Hg3AsSe4I (space group P63mc), at 1.5 GPa
functional: RPBE
remark: doubtful: the k-points may have missed a band edge, or a crossing of bands
mean electron mass: 0.18 electron masses

V4C3N (space group Pm-3m)
functional: r2SCAN meta-GGA
density of states within about 0.2 eV of the Fermi level: 0.556 states/eV per atom

Co2NiPtCu4 (space group P4mm)
functional: SevenNet-0 (machine-learned potential)
energy of formation: 0.04 eV per atom

ordered In0.5Ga0.5P0.5As0.5 (space group P3m1), -2.4% biaxial strain in the (0001) plane
functional: HSE06 hybrid DFT
theoretical band gap: 0.74 eV

KBiZr2O6 (potassium bismuth zirconium oxide) (space group C2/m), -0.75% biaxial strain in the (010) plane
functional: MACE-MPA-0 (machine-learned potential)
volume: 18.8 Å³ per atom

TaWMo2P4 (tantalum tungsten molybdenum phosphide) (space group Amm2), +1% biaxial strain in the (001) plane
functional: r2SCAN meta-GGA
density of states within about 0.2 eV of the Fermi level: 0.442 states/eV per atom
energy relative to the unstrained cell: 4.192 meV/atom
mean in-plane stress, positive in tension: 4.583 GPa

Sb2S3 (diantimony trisulfide), 2D sheet, -1.6% uniaxial strain along a shortest lattice vector
functional: HSE06@PBE
theoretical band gap: 1.22 eV

NaLaTi2O6 (sodium lanthanum titanate) (space group Imm2)
functional: MACE-MPA-0 (machine-learned potential)
energy of formation: -3.18 eV per atom

AlB3N3P (space group Pmm2)
functional: DFT-LDA
theoretical smallest direct gap: 1.518 eV

IrCoSi2 (iridium cobalt silicide) (space group P21), on the lattice of IrCoGe2
functional: HSE06 hybrid DFT
theoretical band gap: 0.00 eV

rammelsbergite (nickel diarsenide)
functional: AM05
density of states within about 0.2 eV of the Fermi level: 0.391 states/eV per atom

LaCo3Si2 (lanthanum cobalt silicide) (space group P6/mmm)
functional: SevenNet-l3i5 (machine-learned potential)
elastic constant C44: 69.33 GPa
Poisson's ratio (Hill average): 0.309
longitudinal speed of sound in a polycrystal: 5.821 km/s
transverse speed of sound in a polycrystal: 3.060 km/s
elastic Debye temperature: 416.9 K

LiFeO2 (lithium iron dioxide) (space group R-3m)
functional: DFT (PBEsol)
density: 4.968 g/cm³
mean distance to the nearest neighbour: 1.959 Å
lattice constant a: 2.797 Å
lattice constant c: 14.03 Å
mean distance from the Fe site to its 6 nearest neighbours: 1.921 Å
measured: LiFeO2 (cubic, Fm-3m): density = 4.368 g/cm³ (single crystal)

ZrTiGe2 (space group Amm2), +2% biaxial strain in the (001) plane, other dimensions held
functional: RPBE
density of states within about 0.2 eV of the Fermi level: 0.439 states/eV per atom

LaIr3 (space group R-3m)
functional: LAK
volume: 19.2 Å³ per atom

cubic potassium metaaluminate
functional: DFT (PBE)
theoretical band gap: 2.90 eV